{"formula": "diamond cubic silicon", "case": "arsenic–tellurium complex (As_Si–Te_Si), spin magnetic moments of 1 and 0 μB in charge states +2 and +1, respectively", "xc": "HISS", "remark": "it has rearranged away from the named sites; the pair isn't bound at some charges; such values missed their lab check", "Eem^vert (e⁻ capture, initial q = +2) [eV]": 0.84, "vertical photoionisation energy for hole release from charge state +2 [eV]": 0.58}
{"formula": "F-terminated α-Al₂O₃(0001) (10.2 F/nm²)", "case": "ligand transfer F* + SiCl(CH3)3 → Cl* + SiF(CH3)3, which hands Cl to a top Al atom (originally bonded to 2 O and 2 F), surface unit cell of 1.37 nm²", "xc": "r2SCAN+rVV10", "remark": "the starting site has a lower form", "r(Cl-Al) at the TS, bond formed [Å]": 2.18, "r(Si-F) at the TS, bond formed [Å]": 2.14, "r(Si-Cl) at the TS, bond broken [Å]": 2.64, "r(F-Al) at the TS, bond broken [Å]": 1.74, "ν_imag of the transition state (lower bound) [cm⁻¹]": 140}
{"formula": "a-HfO₂ (6.7 F/nm²)", "case": "surface Hf atom (bonded to 2 O and 5 F; 1.9 Å below the adsorbate-free surface's top heavy atom) beside intact adsorbed HfCl4, surface concentration Γ = 0.84 nm⁻²", "xc": "HSE06 ΔSCF on r2SCAN+rVV10 geometries", "remark": "its lab check passed, but had no case like this; one small patch, and a learned potential made the glass; the surface is metastable, as it has a lower form; its calibration, in a metal, may not carry over; a bond of the surface opens; less sure for a transition metal in a compound", "Hf 4f7/2 binding energy (referenced to the vacuum level of the adsorbate-free surface, calibrated to one measured line) [eV]": 23.59}
{"formula": "a-In–Ga–Zn–O with cation ratio In:Ga:Zn = 2:3:1", "case": "In atom (bonded to 5 O at 2.00 to 2.35 Å), defect-free, melt-quenched sample 4", "xc": "r2SCAN with semicore states", "remark": "such values missed their lab check, which had only other elements; a learned potential made the glass", "indium-115 quadrupolar coupling C_Q [MHz]": -304}
{"formula": "Si₀.₅Ge₀.₅(100)-(2×1):H (one H per dimer atom)", "case": "etch step (*Ge)(*Si)(*SiH)GeH + H(g) → (*Ge)(*Si)GeH2 + *SiH• (H• breaking the Ge-Si dimer bond, from the Ge side), at a site with one Ge that starts bonded to H at 1.54, Si at 2.40, Si at 2.46 and Ge at 2.44 Å, whose 2.46 Å bond breaks, 1.22 nm² cell", "xc": "rev-vdW-DF2//r2SCAN+rVV10", "remark": "not checked against measurements; one random arrangement of the alloy", "ΔE_rxn from isolated reactants to product [eV]": -1.26}
{"formula": "surface reaction H₂O(ads) + F(ads) → HF(ads) + OH(ads) on Ru(0001) bearing 11.8 preadsorbed F per nm²", "case": "1.02 nm² surface supercell", "xc": "r2SCAN+rVV10//rev-vdW-DF2", "remark": "the same calculation in rev-vdW-DF2 missed its lab check on clean surfaces' barriers; an adsorbed state may be short-lived", "Ea,rev (from separately adsorbed products) [eV]": 0.71}
{"formula": "3C-silicon carbide", "case": "silicon-site scandium, 3C polytype, charge 0, spin 1/2, about C3v symmetry, nucleus: Sc with 4 C at 2.10 to 2.17 Å, part of the defect, 2.17 Å from the atom with the most spin", "xc": "hybrid DFT (HSE06)", "remark": "not checked against measurements", "eQV_zz/h at the ⁴⁵Sc nucleus [MHz]": -17.9, "asymmetry parameter of the electric-field-gradient (EFG) tensor": 0.00}
{"formula": "a single Hf adatom at an A step (with a square microfacet) of Pd(111)", "xc": "DFT-PBEsol", "remark": "the adatom is metastable, as it's lower once it enters or rearranges the surface", "first-neighbour Pd distance at the step foot [Å]": 2.48, "Bader charge at the foot of the step [e]": 1.52, "magnitude of the Hirshfeld-partitioned spin moment at the step foot [μB]": 0.00}
{"formula": "the gas-phase abstraction SnCl4 + SiCl3 → SnCl3 + SiCl4", "xc": "transition-state theory with Eckart tunneling on r2SCAN-D4//ωB97X-D3(BJ)", "log10 of the high-pressure-limit rate constant (cm³ molecule⁻¹ s⁻¹) at 100 °C": -12.4, "log10 of the high-pressure-limit rate constant (cm³ molecule⁻¹ s⁻¹) at 200 °C": -12.7, "log10 of the high-pressure-limit rate constant (cm³ molecule⁻¹ s⁻¹) at 300 °C": -12.9, "log10 of the high-pressure-limit rate constant (cm³ molecule⁻¹ s⁻¹) at 400 °C": -13.0}
{"formula": "gaseous GeCl4(PMe3)", "case": "name: tetrachloro(trimethylphosphine)germanium", "xc": "G0W0@ωB97X-D3(BJ)//ωB97X-D3(BJ)", "electron binding energy of occupied level 13, numbered downward from the highest with degenerate levels taken together [eV]": 19.3}
{"formula": "SiO₂ on Si(001) with in-plane εxx = εyy = +1.5% (tensile)", "case": "Si atom (bonded to 2 O at 1.63 to 1.66 Å and 2 Si at 2.37 to 2.43 Å; 3.8 Å from the defect's centre; 2.1 Å into the Si from the interface) at a Si vacancy (charge 0; 2.1 Å into the Si from the interface) in a stack", "xc": "r2SCAN ΔSCF on HSE06 geometries", "remark": "atoms' shifts narrowly missed their lab check; one small model of the interface; atoms move off their sites; the frozen core made Si's shifts 12% too large in test molecules", "Si 2p core-level shift relative to the mean binding energy inside defect-free Si [eV]": 1.66}
{"formula": "dried a-SiO₂ with strained, exposed Si atoms and 1.4 free OH groups per nm²", "case": "surface Si atom (bonded to 4 O, and to O of the adsorbate; 1.5 Å below the adsorbate-free surface's top heavy atom) beside intact adsorbed SiPh(OMe)3, surface concentration Γ = 0.69 nm⁻²", "xc": "HSE06 ΔSCF on r2SCAN+rVV10 geometries", "remark": "its lab check passed, but had no case like this; one small patch, and a learned potential made the glass; the surface is metastable, as it has a lower form; at best metastable, as a reacted form is lower", "Si 2p3/2 binding energy (referenced to the vacuum level of the adsorbate-free surface, calibrated to one measured line) [eV]": 109.50, "Si 2p3/2 relative binding energy (substrate line set to zero) [eV]": 0.65}
{"formula": "Ge(100)-2×1 covered by SH and H (one each per dimer), same-side SH arrangement along the dimer row", "case": "reaction S-H* + ZnEt2 → S-ZnEt* + C2H6 (first ligand exchange), surface cell area 1.28 nm²", "xc": "HSE06-D3(BJ)//r2SCAN+rVV10", "remark": "r2SCAN+rVV10 missed its lab check on barriers", "transition-state energy relative to the adsorbed state [eV]": 0.59, "energy of the transition state above the separated reactants [eV]": -0.14, "reverse barrier from the adsorbed products [eV]": 2.00, "energetic span δE, max(Ej − Ei) with state j after state i, desorption included [eV]": 0.59}
{"formula": "single F atom on free-standing 1H-WSe₂ (monolayer), two Se vacancies, one per face, at the shortest possible distance", "case": "where it comes down on the surface", "xc": "RPBE-D3(0) on r2SCAN+rVV10 geometries", "total spin moment Ms [μB]": 1}
{"formula": "monoclinic zirconia", "sg": "#14", "case": "zirconium-site strontium, charge -1, spin 1/2, about C1 symmetry, nucleus: Zr with 7 O at 1.98 to 2.34 Å, 2.11 Å from the atom with the most spin", "xc": "hybrid DFT (HSE06)", "remark": "this charge is never the stable one", "CQ(⁹¹Zr) [MHz]": -42.6, "asymmetry parameter of the electric-field-gradient (EFG) tensor": 0.04, "N↑ − N↓ in the atom's Voronoi cell [electrons]": -0.014, "s-orbital spin population in the atom's PAW sphere [electrons]": -0.003, "d-projected spin magnetization within the atom's PAW sphere [electrons]": -0.011}
{"formula": "a-In–Ga–Zn–O with cation ratio In:Ga:Zn = 1:2:1", "case": "In atom (with a share of the trapped electrons; neighbours O at 2.04, 2.17 and 2.20 Å; nearest metal Ga at 2.85 Å; 1.79 Å from the defect) at an O vacancy (charge 0; the missing O was bonded to 1 In, 1 Ga and 1 Zn; nearest metals Ga at 1.7 Å, In at 1.8 Å, Zn at 1.9 Å, Ga at 3.7 Å and In at 4.0 Å)", "xc": "DFT (r2SCAN)", "remark": "a learned potential made the glass", "Δns in the atomic sphere relative to the same atom without the defect": 0.13}
{"formula": "GaAl3P4", "sg": "P-43m", "case": "Be on Al's site, an ordered alloy, with the pure elements as reservoirs", "xc": "hybrid DFT (HSE06)", "remark": "not checked against measurements", "defect formation energy E^f for a mid-gap Fermi level [eV]": 1.07, "most stable charge state with the Fermi level at midgap [e]": -1, "formation energy (charge -1, Fermi level at VBM) [eV]": 2.22}
{"formula": "one chlorine atom introduced into the amorphous Ta₇₅Si₂₅ structure", "case": "avg. over cells, w/o ZPE", "xc": "RPBE on rescaled r2SCAN geometries", "remark": "not checked against measurements; for H in metallic glasses such barriers are mostly above the measured ones; a learned potential made the glass", "per-atom permeation barrier relative to gaseous Cl₂ [eV]": 3.34}
{"formula": "HZO", "sg": "#7", "case": "lanthanum–vacancy complex (La_Zr–V_O), O site, 1 Hf + 2 Zr neighbours at a mean 2.11 Å, net moment 0 μB at charge -1 and 1 μB at charge -2", "xc": "DD-r2SCAN", "remark": "one charge is never the lowest (negative U); such values missed their lab check", "Franck–Condon shift dFC in charge state -1, from the geometry of charge state -2 [eV]": 0.91, "Huang–Rhys factor on the q = -1 potential energy surface, starting from the q = -2 structure": 24, "effective phonon energy ħΩ in charge state -1, along the -1/-2 configuration coordinate [meV]": 31, "Franck–Condon shift dFC in charge state -2, from the geometry of charge state -1 [eV]": 0.78, "Huang–Rhys factor on the q = -2 potential energy surface, starting from the q = -1 structure": 20, "effective phonon energy ħΩ in charge state -2, along the -1/-2 configuration coordinate [meV]": 30}
{"formula": "amorphous ternary oxide containing indium and gallium in a mole ratio of 1 to 2", "case": "O atom (bonded to 1 In and 2 Ga; 2.87 Å from the defect) at interstitial H (charge +1; as a hydroxyl; nearest metals Ga at 2.2 Å, Ga at 2.4 Å, Ga at 2.7 Å, Ga at 2.7 Å and Ga at 2.8 Å)", "xc": "DFT (r2SCAN)", "remark": "not checked against measurements; a learned potential made the glass; includes a lasting rearrangement of the glass; without the cell's charged background, about 0.2 eV higher per unit of positive charge; with the core hole its sign may differ", "ΔEB(O 1s, initial state) with respect to the pristine-film O average [eV]": -0.20, "initial-state O 1s core-level binding energy shift relative to the same atom in the defect-free structure [eV]": 0.31}
{"formula": "gold", "sg": "#225", "case": "molybdenum-vacancy complex (Mo_Au–V_Au), in the lowest-energy configuration along its migration path", "xc": "RPBE", "remark": "the same calculation in PBEsol missed its lab check", "V_rel [Å3]": -8.5}
{"formula": "3-layer stack of α-In2Se3-type In2S3 (fourfold side down) in AbBcA BaAcB AbBcA stacking", "case": "sites labeled bottom to top, uppercase for anions and lowercase for cations", "xc": "rev-vdW-DF2", "remark": "not checked against measurements; rough, as the gap is nearly or fully closed", "average electrostatic potential at the atoms of layer 2 relative to those of layer 1 (layers numbered from the bottom) [mV]": -743.3, "average electrostatic potential at the atoms of layer 3 relative to those of layer 2 (layers numbered from the bottom) [mV]": -714.2}
{"formula": "zinc-blende GaSb", "sg": "F-43m", "case": "vacancy of Sb, net spin 1 μB at charge 0 and 0 μB at charge -1", "xc": "DD-r2SCAN", "remark": "one charge is never the lowest (negative U); the same atoms are lower as another defect; one vibration describes it poorly; such values missed their lab check", "effective phonon energy ħΩ in charge state 0, along the 0/-1 configuration coordinate [meV]": 7, "Huang–Rhys factor on the q = -1 potential energy surface, starting from the q = 0 structure": 47, "effective phonon energy ħΩ in charge state -1, along the 0/-1 configuration coordinate [meV]": 9}
{"formula": "Hf", "sg": "P63/mmc", "case": "dissolved Fe", "xc": "DFT (r2SCAN)", "remark": "this method missed its lab check on differences between solutes", "activation energy for vacancy-mediated diffusion at equilibrium, referenced to the most stable site [eV]": 3.33}